Computed values

B interstitial at the NiAl(110)/wurtzite AlN(000$\bar{1}$) CSL interface with N-terminated AlN, one solute atom per 0.93 nm², matched at 8:11 surface cells, rotated by 12.4°, AlN strained by 3.7% and -2.7%
functional: r²SCAN
remark: not checked against measurements; an idealized interface, with no sites tried inside the AlN
segregation energy at the most stable site, relative to an interstitial site in bulk NiAl (negative = favourable): -2.92 eV